Computed values

Task: estimate the PBEsol result for Cs2SiAsP [Ima2].
Answer: mean separation ⟨d⟩ between arsenic and its 2 closest neighbors 2.392 Å

Task: estimate the PBE result for Sb3AsTa4O16 [P2].
Answer: mean separation ⟨d⟩ between arsenic and its 2 closest neighbors 1.834 Å and mean separation ⟨d⟩ between antimony and its 2 closest neighbors 2.053 Å